DFT results

crystal; space group; case; theory; remark; result
Sr₃SeTe₂(001) surface; #71; 6.9 Å thick film; DFT (PBEsol); -; ionization potential 3.96 eV
Tl4InBr5; I4/m; (100) surface, 5.2 Å film; r2SCAN meta-GGA; -; computed smallest direct gap 2.815 eV
Pb4CdS3Se2; I4mm; (100) surface, 8.4 Å film; TASK; -; electron affinity 2.56 eV
LaRhSn₅; #123; Sb dopant on a Sn site (SbSn) (11-fold site), 1-in-20 replacement; rev-vdW-DF2; doubtful: the cells may differ in a second way, such as a distortion that only some of them made, so their differences needn't come from the stated change; density of states within about 0.4 eV of the Fermi level 0.451 states/eV per atom
FrKI₂(101̄0) surface; #166; 12.0 Å thick film; r2SCAN meta-GGA; -; ionization potential 4.62 eV
InGaSe₃; #9; -; DFT (PBEsol); -; volume 26.5 Å³ per atom
Ti₃Ta₂Ge₃; #193; neutral Ti antisite on the Ge site (TiGe), 32-atom supercell; r2SCAN meta-GGA; -; density of states within about 0.4 eV of the Fermi level 0.665 states/eV per atom
ilmenite CdSnO3; R-3; In substituting for Cd, 1 in 8; PET-MAD-S 1.6 (machine-learned potential); -; substitution energy -0.97 eV
MgAu8Ga2; C2/m; (110) surface, 7.7 Å film; DFT (PBEsol); -; density of states within about 0.2 eV of the Fermi level 0.264 states/eV per atom
Zn₂ZrGe₂; #63; -; r2SCAN meta-GGA; -; volume 16.5 Å³ per atom
Ti₂Cu₂Al₁₁Ga; #12; intermediate defect pair; HSE06 hybrid DFT; doubtful: it includes the strain energy of another functional's geometry; interaction energy of the pair (negative for attraction) 0.064 eV
Cs₂Cd₂Br₅Cl; #139; -; LAK; -; formation energy -1.70 eV per atom
Y₃NiIn₃Si₂; #157; neutral Y antisite on the In site (YIn), 27-atom host supercell, chemical potentials taken from the elemental phases; DFT (PBEsol); -; formation energy 0.14 eV
3R-GaSe; -; Cr dopant on a Se site (CrSe) (site 1 of 2), 1-in-14 replacement; r²SCAN+D3(BJ); -; "net spin moment of the cell 4 μB; largest spin moment on one atom 3.947 μB"
CaRu2BGe2; P4/mmm; -; HSE06 hybrid DFT; -; density of states within about 0.4 eV of the Fermi level 0.261 states/eV per atom
MgPbS₂(100) surface; #12; 5.6 Å thick film; HSE06+BSE; -; "binding energy of the lowest direct exciton 0.767 eV; energy of the lowest bright exciton 2.192 eV"
YRh2Zn4; P42/mnm; -; SOGGA; -; density of states within about 0.4 eV of the Fermi level 0.442 states/eV per atom
LiSrBO₃; #14; -; HSE06 hybrid DFT; -; formation energy -2.73 eV per atom
RhIn₆; #123; Zn dopant on an In site (ZnIn) (site 1 of 3), doped with 8.33% zinc; BLYP; -; density of states within about 0.4 eV of the Fermi level 0.396 states/eV per atom
SiBiTe3; -; neutral Si vacancy in a sheet, 30-atom cell, from the pure elements; MACE-MPA-0+D3(BJ) (machine-learned potential); -; formation energy 1.44 eV
SrTa₂Nb₂O₆; #123; neutral O vacancy (VO) (2-fold site), 33-atom host supercell, chemical potentials taken from the elemental phases; HSE06 hybrid DFT; doubtful: it includes the strain energy of another functional's geometry; formation energy 5.40 eV
BeCdSe₂; #33; -; HSE06 hybrid DFT; -; "computed widest gap near the Fermi level 2.832 eV; computed gap between filled and empty levels 2.832 eV"
MoP; P3m1; Sr substituting for Mo, 1 in 18; r2SCAN meta-GGA; -; "lattice constant a 3.280 Å; lattice constant c 3.205 Å; mean distance from the doped site to its 6 nearest neighbours 2.659 Å; change in volume per atom 3.553 %"
NbSe2I2; C2/m; -; HSE06+D3; -; computed smallest direct gap 1.921 eV